First-principles data

At the DFT (PBEsol) level, a supported Zn_6 cluster on bare RuAl(110) (lowest-energy 3D or upright configuration) shows a shortest Zn-Zn distance in the cluster of 2.49 Å, a d_min to surface Ru of 2.42 Å, a net Bader charge of the cluster of 0.27 e, a cluster-projected net spin moment, Hirshfeld scheme of 0.0 Bohr magnetons and a cluster adhesion energy referenced to the unrelaxed gas-phase cluster in its supported shape (positive means bound) of 8.70 eV.
At the r²SCAN+rVV10 level, a 2-atom Zn cluster on TiN(111), with a full layer of O in the places of the next N (lowest flat-lying form) (remark: an idealized termination) shows a shortest Zn-Zn distance in the cluster of 2.36 Å, a d_min to surface O of 1.99 Å, a net Bader charge of the cluster of 1.42 e, a cluster-projected net spin moment, Hirshfeld scheme of 0.0 Bohr magnetons and a cluster adhesion energy referenced to the unrelaxed gas-phase cluster in its supported shape (positive means bound) of 1.65 eV.
At the r²SCAN+rVV10 level, a 5-atom Zn cluster on hydroxylated α-Al2O3(0001), with 15.3 bridging OH per nm² (lowest-energy flat-lying configuration) (remark: the flat form isn't level) shows a shortest Zn-Zn distance in the cluster of 2.59 Å, a d_min to surface O of 2.21 Å, a net Bader charge of the cluster of 0.09 e, a cluster-projected net spin moment, Hirshfeld scheme of 0.0 Bohr magnetons and a cluster adhesion energy referenced to the unrelaxed gas-phase cluster in its supported shape (positive means bound) of 1.31 eV.
According to DFT (PBEsol), zinc cluster containing 5 atoms, supported on rhodium(111) (lowest-energy flat-lying configuration) has a shortest Zn-Zn distance in the cluster of 2.66 Å, a d_min to surface Rh of 2.51 Å, a net Bader charge of the cluster of 1.13 e, a cluster-projected net spin moment, Hirshfeld scheme of 0.0 Bohr magnetons and a cluster adhesion energy referenced to the unrelaxed gas-phase cluster in its supported shape (positive means bound) of 9.60 eV.
At the r²SCAN+rVV10 level, 2-atom Zn cluster on the clean buckled-dimer Ge(100)-p(2×2) surface (lowest-energy flat-lying configuration) (remark: may include a change of the surface itself) shows a shortest Zn-Zn distance in the cluster of 2.39 Å, a d_min to surface Ge of 2.42 Å, a net Bader charge of the cluster of 0.50 e, a cluster-projected net spin moment, Hirshfeld scheme of 0.0 Bohr magnetons and a cluster adhesion energy referenced to the unrelaxed gas-phase cluster in its supported shape (positive means bound) of 2.90 eV.
At the r²SCAN+rVV10 level, Zn_6 on one layer of hexagonal BN (h-BN) (lowest-energy 3D or upright configuration) shows a shortest Zn-Zn distance in the cluster of 2.53 Å, a d_min to surface B of 3.25 Å, a net Bader charge of the cluster of 0.08 e, a cluster-projected net spin moment, Hirshfeld scheme of 0.0 Bohr magnetons and a cluster adhesion energy referenced to the unrelaxed gas-phase cluster in its supported shape (positive means bound) of 0.71 eV.
According to r²SCAN+rVV10, Zn3 on S-deficient monolayer MoS2 (freestanding, one S vacancy per 16 top S sites) (lowest-energy flat-lying configuration) (remark: the flat form isn't level) has a shortest Zn-Zn distance in the cluster of 2.36 Å, a d_min to surface S of 2.35 Å, a net Bader charge of the cluster of 1.19 e, a cluster-projected net spin moment, Hirshfeld scheme of 0.0 Bohr magnetons and a cluster adhesion energy referenced to the unrelaxed gas-phase cluster in its supported shape (positive means bound) of 1.94 eV.